Computed values

We ran r2SCAN on Ga₂TiCd (space group #123) and found that its mass density is 7.455 g/cm³, its mean nearest-neighbour distance is 2.850 angstrom, its a-axis lattice constant is 4.115 angstrom, its unit-cell parameter c is 3.943 angstrom and its ⟨d_NN⟩ (Cd site, 12-fold coordination) is 2.870 angstrom. We ran rev-vdW-DF2 on WSn2S3Te2Se (space group Cm) and found that its mass density is 6.158 g/cm³, its mean nearest-neighbour distance is 2.595 angstrom, its a-axis lattice constant is 13.84 angstrom, its b lattice parameter is 3.511 angstrom, its unit-cell parameter c is 9.696 angstrom and its conventional-cell β is 102.9 °. When PbCaC₂O₆ (space group #148) is calculated with r2SCAN, the mass density is 4.524 g/cm³, the mean nearest-neighbour distance is 1.525 angstrom, the a-axis lattice constant is 5.164 angstrom, the unit-cell parameter c is 17.51 angstrom and the ⟨d_NN⟩ (Pb site, 6-fold coordination) is 2.585 angstrom. When Ga₆AlAs₇ (space group #160) is calculated with HSE06, the mass density is 5.032 g/cm³, the mean nearest-neighbour distance is 2.457 angstrom, the a-axis lattice constant is 4.014 angstrom, the unit-cell parameter c is 68.80 angstrom and the ⟨d_NN⟩ (Al site, 4-fold coordination) is 2.456 angstrom.